First-principles data

PBEsol predicts that the band of the O-H stretch of hydrogen-bonded OH bonded to Si (one mode per cell) at the reacting site before the step Y-O-H* + HfCl4 → Y-O-HfCl3* + HCl (earlier: YCp3 binds at O-H and loses Cp as CpH, then H2O replaces the grafted group's Cp with OH, releasing CpH (twice)) on α-cristobalite SiO2(101) with 4.9 single silanols per nm² (1.6 nm² cell) (remark: not checked against measurements; one OH had gained or lost an atom beforehand, which the equation doesn't show) has an absolute IR intensity A per cell (E-field perpendicular to the surface) of 280 km/mol.
PBEsol gives the band of the N-C stretch of CH3 bonded to N (mixed with the C-C stretch of CH3 bonded to C; N-C stretch of CH2 bonded to C and N; 2 modes per cell) at the reacting site after the step N-H* + Hf(NEtMe)4 → N-Hf(NEtMe)3* + HNEtMe on silicon (100)-(2×1) surface with one NH2 group and one hydrogen atom per dimer and the groups lined up on one side of the row (cell area 1.2 nm²) (remark: not checked against measurements; the product may have lower forms) an absolute IR intensity A per cell (E-field perpendicular to the surface) of 17 km/mol.
PBEsol predicts that the band of the antisymmetric N-H stretch of weakly hydrogen-bonded NH2 bonded to Si (one mode per cell) at the reacting site after the step N-H* + HfCl4 → N-HfCl3* + HCl on amorphous Si3N4 with 4.3 NH2 and 4.3 NH per nm² (1.2 nm² cell) (remark: not checked against measurements; one small patch, and a learned potential made the glass; the product may have lower forms) has an absolute IR intensity A per cell (E-field perpendicular to the surface) of 0.1 km/mol.
PBEsol predicts that the band of the O-H stretch of hydrogen-bonded OH bonded to two Al (2 modes per cell) at the reacting site before the step O-H* + RuCp2 → O-Ru(C5H5)* + CpH on α-Al2O3(0001) (hydroxylated, bridging OH: 15.3 nm⁻²) (cell area 1.4 nm²) (remark: not checked against measurements; rough, from few k-points) has a per-cell infrared absorption intensity summed over x and y in the surface plane of 1400 km/mol.
rev-vdW-DF2 predicts that the band of the twist of CH2 bonded to C and N (mixed with the rock of CH3 bonded to C; the lower in wavenumber of 2 such; one mode per cell) at the reacting site before the step O-SiH2(NEt2)* + H2O → O-SiH2(OH)* + HNEt2 (earlier: SiH2(NEt2)2 binds at O-H and loses NEt2 as HNEt2) on a-InGaZnO4 terminated by OH at an areal density of 6.9 nm⁻² (cell area 1.2 nm²) (remark: not checked against measurements; one small patch, and a learned potential made the glass) has an absolute IR intensity A per cell (E-field perpendicular to the surface) of 3.1 km/mol.
PBEsol predicts that the band of the C-H stretch of CH3 bonded to N (the lower in wavenumber of 2 such; one mode per cell) at the reacting site after the step Ge-H* + Hf(NEtMe)4 → Ge-NEtMe* + HfH(NEtMe)3 on H-passivated Ge(100)-2×1 surface made up of H–Ge–Ge–H dimers (cell area 1.3 nm²) (remark: not checked against measurements; the product may have lower forms) has an absolute IR intensity A per cell (E-field perpendicular to the surface) of 11 km/mol.
PBEsol gives the band of the Mo-O stretch of O bonded to Mo (the lower in wavenumber of 2 such; one mode per cell) at the reacting site after the step O-H* + MoOCl4 → O-MoOCl3* + HCl on hydroxylated m-HfO2(-111) (2.3 terminal OH and 2.3 μ-OH per nm²) (cell area 1.3 nm²) (remark: not checked against measurements; other bonds also changed, which the equation doesn't show; the product may have lower forms; rough, from few k-points) a per-cell infrared absorption intensity summed over x and y in the surface plane of 450 km/mol.